{"formula": "hydroxylated α-Al2O3(0001) surface (15.3 bridging OH nm⁻²)", "case": "reaction O-AlMe2* + N2O → O-AlMe(OMe)* + N2 (oxidant's insertion; following O-H* + AlMe3 → O-AlMe2* + CH4; the grafted Al is bonded to one O and one OH of the surface), 1.37 nm² surface cell", "xc": "r2SCAN+rVV10", "q_Bader of the reacting Al atom at the TS [e]": 2.52, "q_Bader of the reacting C atom at the TS [e]": -0.37, "q_Bader of the reacting N atom at the TS [e]": 0.06, "q_Bader of the reacting O atom at the TS [e]": -0.61}